We ran r²SCAN+rVV10//rev-vdW-DF2 on SiH3 adsorbed on Ni/Si-terminated NiSi(111) precovered with 1.9 dmap per nm² (1.54 nm² cell, dmap: 1-dimethylamino-2-propoxide) (remark: the same calculation in rev-vdW-DF2 missed its lab check on clean surfaces; the layer has a lower arrangement that the search missed; the clean surface's cell may differ in width) and found that its adsorption energy difference from the bare surface (positive if weaker) is -0.06 eV. We ran RPBE on platinum monosilicide [No. 62] (structure type MnP, lattice parameters b < a < c, [001] tensile test under uniaxial stress conditions) (remark: the same calculation in r2SCAN missed its lab check; in r2SCAN the structure is unstable, or nearly so, even before it's strained; earlier instabilities weren't tested) and found that its ideal tensile strength (first maximum of the true stress) is 14.2 GPa.